We ran transition-state theory on optB88-vdW//r²SCAN+rVV10 (no better than guessing on published processes) on the initial uptake of bis(ethylcyclopentadienyl)ruthenium after the inhibitor acetic acid (100 Pa; a layer with a one-molecule gap in each cell wherever it stays) on clean Ru(0001) slab versus a β-Si3N4(0001) slab with mixed termination (6.0 OH + 6.0 NH per nm²) (precursor pressure of 10 Pa) (remark: r2SCAN+rVV10 missed its lab check on sticking probabilities; first steps on ideal surfaces, not a film's selectivity; the slab has a lower form; this approach missed its lab check on selectivity; uptake on Ru(0001) is rough) and found that its log₁₀ of the uptake-rate ratio of Ru(0001) to hydroxylated Si3N4 at 150 °C is 9.9, its log₁₀ of the uptake-rate ratio of Ru(0001) to hydroxylated Si3N4 at 250 °C is 6.7 and its log₁₀ of the uptake-rate ratio of Ru(0001) to hydroxylated Si3N4 at 350 °C is 4.6.